DFT results

Task: estimate the DFT (PBEsol) result for ZrRuGe2Si2 [C2].
Answer: cell parameter a 4.821 Å, b 8.370 Å, lattice constant c 5.082 Å, mass density 7.226 g/cm^3, average nearest-neighbour interatomic distance 2.630 Å and β (conventional cell) 118.1 °

Task: estimate the DFT (PBE) result for WMoO6 [Pmm2].
Answer: volume 14.4 Å³/atom

Q: What does PW91 give for ZnCu2 intermetallic [#139] (remark: doubtful)?
A: The average electron speed at the Fermi level is 11.75 10⁵ m/s.

Q: What does MACE-MPA-0 (machine-learned potential) give for zirconium hafnium oxide (Zr3HfO8) [#115] (+2.25% equibiaxial strain in (001))?
A: The E(ε) − E(0) is 18.49 meV per atom and the average in-plane normal stress (+ tensile, − compressive) is 11.01 GPa.